Simulation summary

| formula | symmetry | system | functional | remark | calculated Eg^dir [eV] |
|---|---|---|---|---|---|
| Mg2 O6 W1 Yb1 | R3 | using the Mg₂ScWO₆ cell parameters | HSE06 hybrid DFT | 4f levels left out | 5.032 |
| Pb4 S5 Zn1 | R3̄m | using the Pb₄CdS₅ cell parameters | HSE06 hybrid DFT | - | 0.973 |
| Au1 Bi1 S1 | P1 | using the CuBiS cell parameters | HSE06 hybrid DFT | doubtful | 0.894 |
| Ca2 Cd1 O3 | P3̄m1 | - | LC-ωPBE | - | 9.655 |